Calculated properties

According to hybrid DFT (HSE06), the (010) surface plane of AgTlS (silver thallium sulfide) in Pnma, No. 62 (t<sub>film</sub> = 4.3 Å) has a computed minimum direct band gap of 2.488 eV.